{"compound": "AgN₂P", "space_group": "I4̄2d", "method": "AFQMC on cohesion (against r2SCAN)", "correction by AFQMC to the cohesive energy [eV per atom]": 0.04}
{"compound": "cubic perovskite rubidium calcium hydride", "method": "AFQMC on cohesion (against r2SCAN)", "correction by AFQMC to the cohesive energy [eV per atom]": -0.03}
{"compound": "BaBr₃Li", "space_group": "Cmcm", "method": "AFQMC on cohesion (against r2SCAN)", "correction by AFQMC to the cohesive energy [eV per atom]": 0.08}
{"compound": "rock salt strontium monosulfide", "space_group": "Fm3̄m", "method": "AFQMC on cohesion (against r2SCAN+rVV10)", "correction by AFQMC to the cohesive energy [eV per atom]": -0.16}
{"compound": "3R-silver gallate", "method": "AFQMC on cohesion (against r2SCAN)", "correction by AFQMC to the cohesive energy [eV per atom]": -0.02}
{"compound": "BMgNaO₃", "space_group": "C2/c", "method": "AFQMC on cohesion (against r2SCAN)", "correction by AFQMC to the cohesive energy [eV per atom]": -0.05}
{"compound": "CsTlO2", "space_group": "R-3m", "method": "AFQMC on cohesion (against r2SCAN+rVV10)", "correction by AFQMC to the cohesive energy [eV per atom]": -0.11}
{"compound": "CaGeSe₂", "space_group": "Pm", "method": "AFQMC on cohesion (against r2SCAN+rVV10)", "correction by AFQMC to the cohesive energy [eV per atom]": -0.23}
{"compound": "tetragonal potassium acid fluoride", "method": "AFQMC on cohesion (against r2SCAN)", "correction by AFQMC to the cohesive energy [eV per atom]": 0.00}
{"compound": "CsK₂P", "space_group": "Fm3̄m", "method": "AFQMC on cohesion (against r2SCAN+rVV10)", "correction by AFQMC to the cohesive energy [eV per atom]": -0.13}
{"compound": "AlKO₄Si", "space_group": "I4̄", "method": "AFQMC on cohesion (against r2SCAN)", "correction by AFQMC to the cohesive energy [eV per atom]": 0.00}
{"compound": "delafossite CuAlO2", "space_group": "R-3m", "method": "AFQMC on cohesion (against r2SCAN)", "correction by AFQMC to the cohesive energy [eV per atom]": -0.05}
{"compound": "Si2BON3", "space_group": "R32", "method": "AFQMC on cohesion (against r2SCAN)", "correction by AFQMC to the cohesive energy [eV per atom]": 0.00}
{"compound": "B₆P (boron subphosphide)", "space_group": "R3̄m", "method": "AFQMC on cohesion (against r2SCAN+rVV10)", "correction by AFQMC to the cohesive energy [eV per atom]": -0.27}
{"compound": "BeCCa", "space_group": "Pnma", "method": "AFQMC on cohesion (against r2SCAN)", "correction by AFQMC to the cohesive energy [eV per atom]": -0.25}
{"compound": "Li2MgSiO4", "space_group": "I-4", "method": "AFQMC on cohesion (against r2SCAN)", "correction by AFQMC to the cohesive energy [eV per atom]": 0.03}
{"compound": "CuBS2", "space_group": "I-42d", "method": "AFQMC on cohesion (against r2SCAN)", "correction by AFQMC to the cohesive energy [eV per atom]": -0.01}
{"compound": "antifluorite magnesium methanide", "method": "AFQMC on cohesion (against r2SCAN)", "correction by AFQMC to the cohesive energy [eV per atom]": -0.11}
{"compound": "cadmium metagermanate ilmenite", "method": "AFQMC on cohesion (against r2SCAN)", "correction by AFQMC to the cohesive energy [eV per atom]": 0.02}
{"compound": "AsBeLi", "space_group": "P4/nmm", "method": "AFQMC on cohesion (against r2SCAN)", "correction by AFQMC to the cohesive energy [eV per atom]": -0.05}
{"compound": "Li2BeSiO4", "space_group": "C2221", "method": "AFQMC on cohesion (against r2SCAN)", "correction by AFQMC to the cohesive energy [eV per atom]": 0.00}
{"compound": "C₃Ca₃S", "space_group": "Cm", "method": "AFQMC on cohesion (against r2SCAN)", "correction by AFQMC to the cohesive energy [eV per atom]": -0.19}
{"compound": "Mg(OH)F (magnesium hydroxide fluoride)", "space_group": "Pnma", "method": "AFQMC on cohesion (against r2SCAN)", "correction by AFQMC to the cohesive energy [eV per atom]": -0.02}
{"compound": "LiSi2N3", "space_group": "Cmc21", "method": "AFQMC on cohesion (against r2SCAN)", "correction by AFQMC to the cohesive energy [eV per atom]": 0.08}